Relaxed structures from a DFT study of S on C's site at the C core of the Frank partial of vacancy type in SiC (P63mc)

They can include metastable forms and reference structures, such as a clean host or a free molecule. Learned potentials proposed many of the starting structures, and made any amorphous part.

The defect in the dipole's cell (C359SSi360), relaxed in r2SCAN:
720
Lattice="15.9459 -19.0004 0.0069 16.0182 19.0004 0.1043 0 0 12.3107" pbc="T T T"
Si 21.261 -10.876 0.048
C 15.938 -9.073 0.035
C 14.207 -6.494 0.046
C 10.754 -3.739 0.042
C 21.254 -8.99 0.055
Si 19.475 -8.429 0.052
C 19.486 -6.543 0.071
Si 15.99 -5.931 0.064
Si 21.241 -5.863 0.074
C 16.045 -4.062 0.093
C 21.259 -3.998 0.092
Si 12.586 -3.356 0.083
Si 17.807 -3.437 0.102
Si 7.231 -2.628 0.073
C 17.889 -1.565 0.139
C 12.766 -1.534 0.144
Si 16.151 -0.939 0.141
Si 21.364 -0.913 0.146
C 8.968 2.838 0.095
C 14.29 3.403 0.138
C 19.488 3.422 0.147
Si 10.728 3.731 0.124
Si 21.244 3.99 0.144
Si 16.029 4.054 0.137
C 10.68 5.592 0.099
Si 7.109 5.745 0.062
C 16.006 5.928 0.115
C 21.271 5.851 0.108
Si 12.452 6.367 0.105
Si 17.767 6.572 0.112
C 7.123 7.654 0.061
C 12.465 8.247 0.09
C 17.767 8.465 0.094
Si 10.657 8.676 0.08
Si 15.99 9.078 0.091
C 10.663 10.559 0.065
Si 11.076 -0.896 0.181
C 11.102 0.9 0.223
C 16.134 0.927 0.17
Si 14.397 1.543 0.173
Si 19.54 1.551 0.21
C 21.276 0.916 0.296
Si 9.292 1.002 0.273
C 25.255 0.462 1.351
C 16.765 -16.745 1.495
C 18.604 -14.186 1.538
C 13.225 -14.038 1.514
Si 15.022 -13.485 1.528
C 9.729 -11.106 1.527
Si 13.284 -10.826 1.545
C 7.95 -8.402 1.514
Si 11.52 -8.162 1.545
C 6.179 -5.696 1.502
Si 8.018 -5.344 1.502
C 8.095 -3.521 1.484
C 2.629 -2.891 1.48
Si 4.465 -2.286 1.487
Si 24.232 -1.104 1.54
C 4.426 -0.336 1.494
Si 0.764 0.33 1.457
Si 27.178 0.531 1.49
Si 2.643 2.893 1.505
Si 20.389 -13.493 1.557
C 15.038 -11.568 1.552
C 20.393 -11.57 1.576
Si 18.601 -10.985 1.569
C 18.599 -9.089 1.585
C 13.271 -8.937 1.56
C 23.926 -8.748 1.601
Si 16.831 -8.454 1.58
Si 22.12 -8.301 1.598
C 16.851 -6.566 1.602
C 22.122 -6.434 1.61
C 11.537 -6.283 1.559
Si 18.616 -5.934 1.612
Si 13.353 -5.844 1.589
Si 23.869 -5.711 1.602
C 18.656 -4.063 1.636
C 13.421 -3.996 1.626
C 23.848 -3.891 1.599
Si 15.201 -3.424 1.639
Si 20.404 -3.403 1.639
Si 9.882 -3.088 1.596
Si 25.501 -2.978 1.595
C 29.107 -2.935 1.576
C 30.875 -0.304 1.556
C 6.31 2.351 1.561
C 27.356 2.52 1.574
Si 29.176 3.027 1.591
Si 8.019 3.298 1.628
Si 23.871 3.799 1.581
C 8.019 5.211 1.611
C 23.927 5.644 1.595
C 13.365 5.833 1.649
Si 25.748 5.999 1.611
Si 9.767 6.088 1.633
Si 15.12 6.533 1.65
Si 20.411 6.509 1.645
C 9.794 7.974 1.62
Si 7.98 8.374 1.602
C 15.121 8.42 1.632
C 20.416 8.391 1.628
Si 23.992 8.713 1.618
Si 13.326 8.936 1.627
Si 18.655 9.08 1.63
C 13.319 10.837 1.609
C 18.644 10.98 1.617
Si 11.511 11.295 1.602
Si 22.201 11.401 1.618
Si 16.86 11.636 1.612
C 11.497 13.21 1.592
C 16.845 13.559 1.597
Si 13.218 14.086 1.588
Si 18.645 14.183 1.599
Si 14.967 16.756 1.571
C 15.305 -1.56 1.681
C 20.5 -1.543 1.678
C 10.061 -1.255 1.703
Si 13.58 -0.928 1.697
Si 18.742 -0.937 1.683
C 13.581 0.916 1.723
C 18.7 0.927 1.738
Si 16.963 1.56 1.711
C 11.67 3.306 1.676
C 16.893 3.437 1.679
C 22.087 3.36 1.687
Si 13.403 3.981 1.673
Si 18.638 4.056 1.681
C 18.637 5.932 1.655
C 8.831 -0.223 1.792
Si 11.839 1.489 1.755
C 7.474 -0.928 1.923
Si 22.166 1.515 1.874
Si 6.148 0.392 1.991
Si 24.474 1.275 2.835
Si 7.259 -2.566 2.874
C 14.026 -16.69 3.023
Si 15.855 -16.092 3.038
Si 5.33 -4.942 3.032
C 5.375 -2.984 3.007
C 1.647 -0.318 3.005
Si 3.456 0.316 3.013
C 3.546 2.262 3.048
C 15.901 -14.167 3.064
Si 17.699 -13.543 3.079
Si 12.375 -13.3 3.056
C 17.712 -11.626 3.102
C 12.382 -11.39 3.08
Si 15.938 -10.965 3.096
Si 21.259 -10.873 3.125
Si 10.637 -10.581 3.07
C 15.938 -9.072 3.113
C 21.253 -8.988 3.132
C 10.611 -8.697 3.081
Si 14.182 -8.37 3.106
Si 19.474 -8.428 3.129
Si 24.799 -8.042 3.141
Si 8.859 -7.888 3.065
C 14.207 -6.495 3.128
C 19.486 -6.542 3.148
C 24.802 -6.171 3.14
C 8.862 -6.013 3.06
Si 15.99 -5.931 3.143
Si 10.681 -5.605 3.106
Si 26.523 -5.271 3.137
C 10.745 -3.746 3.147
Si 22.997 -3.316 3.136
C 26.494 -3.342 3.132
Si 28.155 -2.336 3.11
C 23.162 -1.42 3.111
C 28.048 -0.271 3.052
Si 29.942 0.356 3.092
Si 5.354 2.999 3.082
C 24.69 3.092 3.1
Si 26.535 3.323 3.122
C 5.35 4.928 3.1
C 26.595 5.244 3.147
Si 7.105 5.756 3.139
Si 23.069 6.326 3.146
C 7.121 7.66 3.138
C 10.663 10.559 3.142
Si 14.174 11.549 3.145
C 14.146 13.491 3.13
C 19.538 13.514 3.139
Si 15.927 14.187 3.131
C 15.891 16.116 3.116
Si 17.71 16.753 3.116
Si 21.241 -5.863 3.152
C 16.045 -4.062 3.174
C 21.26 -3.998 3.169
Si 12.574 -3.356 3.171
Si 17.806 -3.437 3.181
C 17.888 -1.565 3.218
C 12.718 -1.529 3.234
Si 16.15 -0.938 3.222
Si 21.366 -0.913 3.223
C 16.133 0.928 3.249
C 8.956 2.821 3.175
C 14.291 3.404 3.214
C 19.49 3.422 3.224
Si 10.711 3.722 3.202
Si 21.244 3.99 3.221
Si 16.029 4.054 3.213
C 10.675 5.588 3.177
C 16.006 5.928 3.192
C 21.271 5.851 3.186
Si 12.448 6.365 3.183
Si 17.767 6.571 3.19
C 12.464 8.245 3.168
C 23.074 8.198 3.157
C 17.767 8.464 3.172
Si 10.657 8.676 3.157
Si 21.319 8.952 3.166
Si 15.99 9.077 3.168
C 21.304 10.84 3.159
C 15.974 10.981 3.152
Si 19.542 11.591 3.154
Si 11.003 -0.907 3.257
Si 9.166 0.936 3.325
C 11.008 0.886 3.286
Si 14.395 1.544 3.251
Si 19.543 1.552 3.287
C 21.278 0.916 3.373
Si 6.064 0.443 4.364
C 25.255 0.462 4.428
C 8.02 -3.361 4.505
C 2.617 -2.897 4.548
Si 4.445 -2.286 4.54
Si 0.736 0.33 4.547
C 16.751 -16.744 4.578
C 18.596 -14.178 4.62
C 13.224 -14.038 4.592
Si 15.02 -13.484 4.606
Si 20.379 -13.475 4.644
C 15.038 -11.568 4.63
C 9.728 -11.106 4.606
Si 18.598 -10.98 4.648
Si 13.283 -10.826 4.623
C 13.271 -8.937 4.638
C 7.944 -8.405 4.599
Si 11.521 -8.16 4.626
C 11.538 -6.283 4.644
C 6.173 -5.681 4.576
Si 7.986 -5.251 4.562
Si 24.233 -1.105 4.618
C 4.328 -0.339 4.555
C 30.859 -0.306 4.643
Si 27.177 0.53 4.568
C 6.264 2.413 4.636
Si 2.627 2.901 4.586
C 20.389 -11.559 4.66
C 18.597 -9.085 4.663
C 23.925 -8.746 4.679
Si 16.83 -8.452 4.658
Si 22.12 -8.3 4.675
C 16.851 -6.566 4.68
C 22.122 -6.433 4.688
Si 18.616 -5.934 4.689
Si 13.353 -5.842 4.669
Si 23.869 -5.71 4.679
C 18.657 -4.062 4.714
C 13.419 -3.994 4.707
C 23.849 -3.89 4.676
Si 15.198 -3.422 4.717
Si 20.406 -3.403 4.716
Si 9.83 -3.039 4.672
Si 25.501 -2.978 4.673
C 29.103 -2.937 4.655
C 27.355 2.52 4.653
Si 29.174 3.027 4.67
Si 8.008 3.306 4.696
C 11.668 3.304 4.743
Si 23.871 3.799 4.659
Si 13.401 3.98 4.745
C 8.015 5.218 4.686
C 23.927 5.644 4.674
C 13.364 5.833 4.725
C 18.637 5.932 4.732
Si 25.748 5.999 4.69
Si 9.766 6.091 4.708
Si 15.12 6.533 4.726
Si 20.411 6.509 4.724
C 9.793 7.977 4.697
Si 7.979 8.377 4.679
C 15.12 8.42 4.71
C 20.415 8.39 4.708
Si 23.99 8.713 4.7
Si 13.326 8.936 4.704
Si 18.654 9.079 4.708
C 13.319 10.837 4.687
C 18.643 10.979 4.694
Si 11.51 11.294 4.68
Si 22.204 11.41 4.694
Si 16.858 11.634 4.689
C 11.496 13.21 4.67
C 16.841 13.556 4.673
Si 13.216 14.084 4.666
Si 18.639 14.179 4.671
Si 14.959 16.754 4.651
C 15.293 -1.557 4.756
C 20.502 -1.543 4.755
C 9.951 -1.203 4.817
Si 13.564 -0.924 4.768
Si 18.745 -0.936 4.759
C 13.557 0.919 4.786
C 18.703 0.928 4.814
Si 11.804 1.486 4.808
Si 16.967 1.562 4.785
C 16.895 3.438 4.755
C 22.087 3.36 4.765
Si 18.639 4.056 4.758
C 8.728 -0.083 4.97
Si 22.167 1.515 4.952
C 7.242 -0.537 5.479
Si 7.174 -2.497 5.945
Si 24.473 1.275 5.914
C 14.021 -16.69 6.103
Si 15.848 -16.09 6.118
C 15.898 -14.165 6.144
Si 12.374 -13.299 6.135
Si 10.634 -10.575 6.148
Si 8.85 -7.859 6.134
C 8.843 -5.963 6.119
Si 5.319 -4.942 6.104
C 5.343 -2.99 6.074
C 1.65 -0.315 6.088
C 28.044 -0.272 6.133
Si 3.467 0.324 6.076
C 3.539 2.266 6.123
Si 5.346 2.994 6.149
Si 17.693 -13.538 6.159
C 17.709 -11.622 6.182
C 12.38 -11.387 6.158
Si 15.936 -10.964 6.174
Si 21.257 -10.867 6.204
C 15.937 -9.071 6.191
C 21.253 -8.984 6.211
C 10.603 -8.686 6.158
Si 14.182 -8.369 6.183
Si 19.473 -8.426 6.207
Si 24.799 -8.041 6.219
C 14.208 -6.494 6.205
C 19.487 -6.541 6.226
C 24.802 -6.17 6.218
Si 15.991 -5.93 6.22
Si 21.241 -5.862 6.23
Si 10.672 -5.583 6.176
Si 26.523 -5.271 6.216
C 16.046 -4.061 6.249
C 21.261 -3.998 6.247
C 10.725 -3.718 6.213
Si 12.563 -3.346 6.242
Si 22.997 -3.316 6.214
C 26.494 -3.342 6.211
Si 28.153 -2.336 6.189
C 23.162 -1.42 6.188
Si 29.934 0.356 6.176
C 8.97 2.857 6.245
C 24.691 3.092 6.178
Si 26.535 3.324 6.201
C 5.345 4.931 6.182
C 26.594 5.245 6.225
Si 7.102 5.759 6.216
Si 23.069 6.327 6.225
C 7.12 7.663 6.216
C 12.465 8.248 6.245
C 23.072 8.199 6.237
C 17.767 8.465 6.25
Si 10.657 8.678 6.234
Si 21.319 8.957 6.244
Si 15.99 9.078 6.246
C 10.663 10.56 6.22
C 21.305 10.848 6.236
C 15.974 10.981 6.23
Si 14.174 11.55 6.223
Si 19.54 11.591 6.23
C 14.147 13.491 6.208
C 19.532 13.513 6.214
Si 15.927 14.187 6.208
C 15.893 16.116 6.194
Si 17.712 16.757 6.192
Si 17.807 -3.437 6.257
C 17.889 -1.564 6.291
C 12.702 -1.518 6.305
Si 10.986 -0.884 6.332
Si 16.151 -0.936 6.291
Si 21.367 -0.913 6.301
C 16.132 0.929 6.317
Si 14.395 1.547 6.313
C 14.292 3.406 6.286
C 19.49 3.422 6.302
Si 10.724 3.735 6.272
Si 21.244 3.991 6.3
Si 16.03 4.056 6.289
C 10.68 5.596 6.252
C 16.007 5.929 6.269
C 21.271 5.851 6.264
Si 12.452 6.369 6.259
Si 17.767 6.572 6.267
C 11.029 0.906 6.372
Si 9.203 1.007 6.422
Si 19.543 1.552 6.364
C 21.278 0.916 6.451
Si 6.294 0.274 7.302
C 4.449 -0.336 7.549
C 25.253 0.462 7.508
Si 7.978 -5.216 7.632
C 8.003 -3.3 7.575
C 2.626 -2.892 7.627
Si 4.455 -2.291 7.606
Si 0.742 0.332 7.622
Si 27.176 0.531 7.648
C 6.312 2.336 7.643
C 16.752 -16.743 7.656
C 18.595 -14.176 7.697
C 13.223 -14.037 7.671
Si 15.019 -13.483 7.686
Si 20.376 -13.468 7.716
C 15.037 -11.566 7.709
C 20.388 -11.555 7.738
C 9.726 -11.102 7.683
Si 18.597 -10.978 7.727
Si 13.281 -10.823 7.7
C 18.597 -9.084 7.741
C 13.268 -8.933 7.715
Si 16.83 -8.451 7.736
C 7.945 -8.389 7.671
Si 11.517 -8.153 7.7
C 11.531 -6.273 7.714
Si 13.35 -5.839 7.742
C 6.171 -5.666 7.651
Si 9.829 -3.015 7.747
C 29.106 -2.936 7.734
Si 24.232 -1.104 7.696
C 30.863 -0.305 7.722
C 27.355 2.52 7.732
Si 2.624 2.904 7.656
Si 29.174 3.028 7.75
Si 23.871 3.799 7.737
C 11.497 13.211 7.749
Si 13.218 14.085 7.744
Si 18.643 14.18 7.75
Si 14.964 16.755 7.731
C 23.925 -8.745 7.757
Si 22.12 -8.299 7.754
C 16.852 -6.565 7.756
C 22.122 -6.433 7.766
Si 18.617 -5.934 7.767
Si 23.869 -5.71 7.758
C 18.658 -4.062 7.79
C 13.416 -3.991 7.775
C 23.848 -3.89 7.755
Si 15.199 -3.422 7.789
Si 20.406 -3.403 7.793
Si 25.501 -2.978 7.752
C 15.302 -1.558 7.824
C 20.502 -1.543 7.832
Si 13.579 -0.921 7.831
Si 18.744 -0.936 7.835
Si 8.025 3.315 7.759
C 11.679 3.317 7.817
C 16.893 3.438 7.832
C 22.087 3.36 7.843
Si 13.41 3.987 7.821
Si 18.638 4.056 7.836
C 8.018 5.223 7.762
C 23.927 5.644 7.751
C 13.369 5.838 7.802
C 18.637 5.933 7.81
Si 25.747 6.001 7.767
Si 9.771 6.094 7.784
Si 15.123 6.535 7.804
Si 20.411 6.51 7.801
C 9.794 7.978 7.775
Si 7.979 8.378 7.757
C 15.122 8.422 7.788
C 20.415 8.393 7.785
Si 23.991 8.721 7.775
Si 13.328 8.938 7.782
Si 18.654 9.081 7.786
C 13.319 10.838 7.765
C 18.643 10.981 7.773
Si 11.511 11.295 7.758
Si 22.205 11.42 7.771
Si 16.859 11.636 7.767
C 16.844 13.559 7.751
C 9.97 -1.182 7.904
C 13.586 0.922 7.854
C 18.7 0.928 7.89
Si 11.85 1.503 7.874
Si 16.963 1.562 7.86
Si 22.166 1.516 8.031
C 8.772 -0.054 8.064
C 7.289 -0.529 8.625
Si 24.472 1.275 8.992
Si 7.196 -2.489 9.084
C 1.691 -0.314 9.145
Si 3.517 0.328 9.109
C 14.025 -16.69 9.182
Si 15.854 -16.09 9.198
C 15.9 -14.166 9.223
Si 17.697 -13.542 9.238
Si 12.373 -13.297 9.213
C 12.379 -11.385 9.235
Si 10.633 -10.572 9.224
C 10.601 -8.682 9.233
Si 8.849 -7.848 9.209
C 8.84 -5.943 9.192
Si 10.673 -5.577 9.249
Si 5.326 -4.936 9.187
C 5.361 -2.982 9.155
C 28.048 -0.271 9.212
C 3.557 2.264 9.181
Si 5.357 2.986 9.174
C 5.357 4.918 9.236
C 17.71 -11.626 9.261
Si 15.937 -10.964 9.252
Si 21.259 -10.871 9.283
C 15.938 -9.071 9.268
C 21.254 -8.987 9.29
Si 14.182 -8.369 9.259
Si 19.474 -8.427 9.285
Si 24.8 -8.041 9.297
C 14.208 -6.493 9.278
C 19.486 -6.542 9.304
C 24.803 -6.17 9.296
Si 15.991 -5.931 9.296
Si 21.241 -5.862 9.308
Si 26.524 -5.271 9.294
C 16.047 -4.062 9.323
C 21.26 -3.997 9.325
C 10.728 -3.714 9.283
Si 17.808 -3.437 9.333
Si 12.572 -3.347 9.315
Si 22.996 -3.316 9.292
C 26.495 -3.341 9.289
Si 28.156 -2.335 9.268
C 23.16 -1.42 9.266
Si 29.943 0.357 9.255
C 8.99 2.868 9.318
C 24.69 3.093 9.256
Si 26.535 3.324 9.279
C 26.594 5.245 9.302
C 10.685 5.6 9.33
Si 7.108 5.757 9.29
C 16.007 5.929 9.347
C 21.271 5.851 9.341
Si 23.069 6.328 9.301
Si 12.456 6.371 9.337
Si 17.767 6.572 9.345
C 7.122 7.66 9.294
C 12.466 8.249 9.323
C 23.072 8.201 9.31
C 17.767 8.466 9.328
Si 10.658 8.678 9.313
Si 21.32 8.959 9.32
Si 15.99 9.079 9.325
C 10.663 10.559 9.298
C 21.307 10.852 9.312
C 15.976 10.983 9.309
Si 14.176 11.551 9.301
Si 19.543 11.594 9.309
C 14.15 13.494 9.286
C 19.538 13.518 9.294
Si 15.932 14.191 9.287
C 15.905 16.121 9.272
Si 17.73 16.758 9.271
C 17.891 -1.565 9.368
C 12.745 -1.524 9.37
Si 11.051 -0.88 9.389
Si 16.154 -0.937 9.367
Si 21.365 -0.913 9.379
C 11.103 0.913 9.43
C 16.136 0.928 9.396
Si 14.401 1.546 9.394
Si 19.54 1.552 9.442
C 14.292 3.406 9.366
C 19.488 3.422 9.38
Si 10.741 3.744 9.35
Si 21.244 3.991 9.377
Si 16.03 4.055 9.368
C 21.275 0.916 9.529
Si 9.304 1.047 9.46
Si 6.214 0.442 10.206
C 4.476 -0.319 10.612
C 25.254 0.462 10.585
C 16.77 -16.745 10.732
C 13.224 -14.037 10.748
C 7.946 -8.397 10.743
C 6.18 -5.665 10.733
Si 7.992 -5.219 10.73
C 8.02 -3.294 10.724
C 2.649 -2.883 10.711
Si 4.493 -2.289 10.694
Si 0.78 0.331 10.699
Si 27.177 0.531 10.725
C 6.306 2.366 10.691
Si 2.648 2.892 10.736
C 18.605 -14.188 10.773
Si 15.02 -13.484 10.763
Si 20.393 -13.5 10.797
C 15.037 -11.567 10.786
C 20.395 -11.575 10.815
C 9.727 -11.103 10.759
Si 18.602 -10.986 10.804
Si 13.282 -10.824 10.777
C 18.599 -9.089 10.818
C 13.27 -8.935 10.791
C 23.926 -8.747 10.835
Si 16.832 -8.454 10.813
Si 22.121 -8.3 10.832
Si 11.52 -8.157 10.775
C 16.852 -6.566 10.834
C 22.122 -6.434 10.844
C 11.537 -6.279 10.784
Si 18.616 -5.934 10.845
Si 13.354 -5.841 10.817
Si 23.869 -5.71 10.835
C 13.423 -3.994 10.849
C 23.848 -3.89 10.832
Si 9.856 -3.021 10.83
Si 25.5 -2.978 10.829
C 29.11 -2.933 10.811
Si 24.232 -1.104 10.774
C 30.885 -0.303 10.796
C 27.355 2.521 10.809
Si 29.175 3.028 10.827
Si 8.035 3.31 10.836
Si 23.871 3.8 10.814
C 8.02 5.216 10.839
C 23.927 5.645 10.828
Si 25.747 6.001 10.844
Si 7.98 8.375 10.836
Si 23.991 8.717 10.848
C 13.32 10.839 10.843
C 18.645 10.982 10.85
Si 11.512 11.295 10.836
Si 22.209 11.419 10.85
Si 16.862 11.638 10.845
C 11.498 13.211 10.826
C 16.85 13.563 10.829
Si 13.22 14.087 10.822
Si 18.651 14.185 10.831
Si 14.972 16.758 10.808
C 18.656 -4.062 10.869
Si 15.204 -3.423 10.866
Si 20.404 -3.403 10.872
C 15.313 -1.56 10.903
C 20.5 -1.543 10.911
Si 13.592 -0.925 10.914
Si 18.742 -0.937 10.914
C 13.594 0.918 10.942
Si 16.962 1.56 10.941
C 11.677 3.312 10.903
C 16.892 3.437 10.911
C 22.086 3.36 10.92
Si 13.409 3.984 10.904
Si 18.638 4.056 10.914
C 13.368 5.836 10.881
C 18.637 5.932 10.888
Si 9.772 6.092 10.863
Si 15.122 6.534 10.883
Si 20.411 6.509 10.878
C 9.794 7.976 10.853
C 15.122 8.421 10.866
C 20.415 8.392 10.861
Si 13.328 8.938 10.86
Si 18.654 9.081 10.863
C 10.083 -1.19 10.953
C 9.011 -0.029 11.027
C 18.699 0.927 10.97
Si 11.859 1.497 10.971
Si 22.165 1.515 11.108
S 7.373 -0.44 11.659
Si 24.472 1.275 12.07
C 1.724 -0.314 12.23
Si 3.581 0.331 12.233
C 14.028 -16.69 12.256
Si 15.859 -16.091 12.271
C 15.903 -14.167 12.297
Si 17.7 -13.546 12.313
Si 12.374 -13.299 12.29
C 17.711 -11.629 12.336
C 12.381 -11.388 12.312
Si 15.938 -10.966 12.329
Si 10.637 -10.579 12.301
C 10.609 -8.693 12.309
Si 14.182 -8.37 12.337
Si 8.859 -7.878 12.279
C 8.862 -5.996 12.261
Si 10.684 -5.598 12.323
Si 5.329 -4.949 12.274
C 5.366 -2.985 12.265
Si 28.157 -2.335 12.343
C 23.16 -1.42 12.344
C 28.051 -0.27 12.286
Si 29.947 0.357 12.326
C 3.577 2.253 12.273
Si 5.389 2.915 12.3
C 24.69 3.093 12.333
C 5.371 4.881 12.327
C 15.908 16.123 12.349
Si 24.8 -8.042 12.375
C 24.803 -6.171 12.373
Si 26.524 -5.271 12.371
Si 22.996 -3.316 12.37
C 26.495 -3.341 12.365
Si 26.535 3.324 12.355
C 26.594 5.245 12.379
Si 23.069 6.327 12.378
C 23.074 8.2 12.387
Si 21.32 8.955 12.396
C 21.306 10.845 12.387
C 15.976 10.983 12.385
Si 14.176 11.551 12.379
Si 19.543 11.591 12.387
C 14.151 13.494 12.363
C 19.539 13.515 12.374
Si 15.934 14.192 12.365
Si 17.737 16.761 12.351
